First-principles data

Q: What does DFT (r2SCAN) give for Rb5HBr3F (No. 8)?
A: The mean atomic volume is 34.8 Å3/atom.

Q: What does DFT (LDA) give for InAl5P4Bi2 (No. 156)?
A: The density of states N(E) averaged over approximately E_F ± 0.4 eV is 0.177 states/eV per atom.

Task: estimate the SCAN result for LaBiO2I2 (P4mm).
Answer: mean atomic volume 26.2 Å3/atom

Task: estimate the DFT-PBEsol result for BaSrLa2Au8 (Immm).
Answer: B_0 65 GPa